Calculated properties

[HISS] near-interface hydrogen interstitial in SiO2/Si(001) model 3, 0.5 Å into the amorphous SiO2 from interface 1, bonded to 1 Si at charge +1, bonded to 1 Si at charge -1 (remark: one site in one model; one charge is only metastable; the same calculation in HSE06 missed its lab check): E(+1/-1) − E_V, with E_V of Si = 1.57 eV
[HISS] nitrogen vacancy (V_N) in the vicinity of the Si3N4/Si(111) interface, 2.2 Å into the amorphous Si3N4 from interface 2, at a site bonded to 3 Si (remark: one site in one model; a metastable level in HSE06; the same calculation in HSE06 missed its lab check): E(+1/0) − E_V, with E_V of Si = 1.25 eV
[r²SCAN] Si DB with Si_2O backbonding near the HfSiO4/Si(001) interface, 0.7 Å into the Si from interface 1, the upper (001) face of Si against HfSiO4 (remark: one site in one model; one charge is only metastable; the same calculation in HSE06 failed its lab check): E(0/-1) − E_V, with E_V of Si = 0.80 eV